As diffusion along the Σ5 (210)[001] symmetric tilt grain boundary in fcc Rh was studied in RPBE (remark: the same calculation in r2SCAN missed its lab check), where its ΔE_sub of As relative to the most stable As state there equals 0.00 eV, its energy of substitutional As paired with an Rh-site vacancy, relative to the lowest-energy As state there equals 1.04 eV and its energy of interstitial or interstitialcy As above the most favourable As configuration there equals 0.48 eV.